First-principles data

compound & case & functional & remark & d(Ru–C) at the transition state for the bond being cleaved [Å] & ν‡ (magnitude of the imaginary frequency, fixed slab) [cm⁻¹] & net Bader charge on the adsorbate in the activated complex [e] & E$_{ZPE}$(TS) − E$_{ZPE}$(IS) [eV] \\
\hline
reaction Ru(PhEt)(chd)* → Ru(chd)* + PhEt* on Ru(10-15) precovered with 5.9 O per nm² & 1.69 nm² cell, PhEt: ethylbenzene, chd: 1,3-cyclohexadiene & rev-vdW-DF2 & the layer rearranges into a higher form than its reference, and a lower one may exist; the search may have missed a lower arrangement of the layer & 3.04 & 63 & -0.13 & -0.02 \\